formula  system  method  remark  EA (bulk band edge, mean of both faces) [eV]
a free-standing (010) film of 6 cation layers cut from polar orthorhombic (Pca21) HfO2  polar axis c, with 2 H2O taken up on each face per 26 Å² cell  HSE06 on r²SCAN+rVV10 geometries  not checked against measurements; sensitive to the arrangement of H; the k-mesh can miss a band edge  1.88